GaNbSi22O48 (space group P1) / r²SCAN+rVV10 / D$_{calc}$: 2.85 g/cm³ / formation energy ΔE$_{cp}$ relative to the most competing phases: 29 meV/atom / atomisation energy per atom: 6.50 eV atom⁻¹
SrNdCu4 (space group C2/m) / r2SCAN / D$_{calc}$: 6.49 g/cm³ / Fermi-level density of states: 0.546 per eV per atom